DFT results

[HSE06+BSE] WInO4 (space group P-3m1): binding energy E_b of the lowest-energy direct exciton = 1.440 eV, excitation energy of the lowest-lying bright excitonic state = 4.210 eV, n_BSE(589 nm) = 1.969